According to r2SCAN+U, CuHg2NiF8 (P-1) has a quadrupole coupling size (Ni) of 16.9 MHz and a highest NQR line (Ni) of 9.58 MHz. At the r²SCAN level, BaPt₃In₂ (P6/mmm, hexagonal) shows a quadrupole coupling size (In) of 246 MHz and a highest NQR line (In) of 41.0 MHz. According to r²SCAN, HfNi₄Al₈ (I4/mmm, tetragonal) has a quadrupole coupling size (Ni) of 13.3 MHz and a highest NQR line (Ni) of 6.71 MHz. According to r²SCAN, ZrTiCSe (P-3m1) has a quadrupole coupling size (Ti) of 6.73 MHz, a highest NQR line (Ti) of 1.44 MHz, a field gradient Vzz (Se) of 6.45 ×10²¹ V/m² and a field gradient's asymmetry (Se) of 0.00. According to r²SCAN, CaEuAu₂In₄ (Amm2, orthorhombic) has a quadrupole coupling size (Eu) of 216 MHz and a highest NQR line (Eu) of 60.5 MHz. According to r²SCAN, PbHg2TeO6 (R-3) has a quadrupole coupling size (O) of 6.81 MHz and a highest NQR line (O) of 1.86 MHz. At the r²SCAN level, Sc₂HfNi₄Ge₂Si₂ (Immm, orthorhombic) shows a quadrupole coupling size (Hf) of 237 MHz, a highest NQR line (Hf) of 49.6 MHz, a field gradient Vzz (Ni) of -2.55 ×10²¹ V/m², a field gradient's asymmetry (Ni) of 0.49, a quadrupole coupling size (Ni) of 10.0 MHz and a highest NQR line (Ni) of 5.20 MHz. At the r2SCAN+U+rVV10 level, RbCeCo₂Cl₈ (R3̄, rhombohedral) shows a quadrupole coupling size (Co) of 7.12 MHz and a highest NQR line (Co) of 1.52 MHz. According to r2SCAN+U, NaCrGe₂O₆ (C2/c, monoclinic) has a quadrupole coupling size (Cr) of 2.97 MHz, a highest NQR line (Cr) of 1.70 MHz, a field gradient Vzz (Ge) of -6.80 ×10²¹ V/m², a field gradient's asymmetry (Ge) of 0.30, a quadrupole coupling size (Ge) of 32.2 MHz and a highest NQR line (Ge) of 5.33 MHz. According to r2SCAN+U, CaVSi₂O₇ (C2, monoclinic) has a quadrupole coupling size (V) of 5.13 MHz, a highest NQR line (V) of 1.10 MHz, a field gradient Vzz (Si) of -3.13 ×10²¹ V/m² and a field gradient's asymmetry (Si) of 0.45. According to r²SCAN, Ca(AsF₆)₂ (calcium hexafluoroarsenate) (I4̄2d, tetragonal) has a quadrupole coupling size (As) of 53.2 MHz and a highest NQR line (As) of 26.6 MHz. At the r²SCAN level, Ag₄ZnIn (C2/m, monoclinic) shows a quadrupole coupling size (In) of 94.6 MHz and a highest NQR line (In) of 15.7 MHz. At the r²SCAN level, Nb₆CrRu (I4/mmm, tetragonal) shows a quadrupole coupling size (Ru) of 25.7 MHz and a highest NQR line (Ru) of 7.72 MHz. At the r²SCAN level, Ca2Pd3AlSi4 (P-4m2) shows a quadrupole coupling size (Al) of 3.95 MHz and a highest NQR line (Al) of 1.18 MHz. At the r²SCAN level, Ca₃Ga₃Ge₃O₁₄ (P321, trigonal) shows a quadrupole coupling size (Ga) of 28.0 MHz and a highest NQR line (Ga) of 14.5 MHz. According to r2SCAN+rVV10, C₂₀H₁₀ClFN₂O (P1̄, triclinic) has a quadrupole coupling size (Cl) of 69.3 MHz, a highest NQR line (Cl) of 34.8 MHz, a field gradient Vzz (F) of 27.3 ×10²¹ V/m² and a field gradient's asymmetry (F) of 0.22.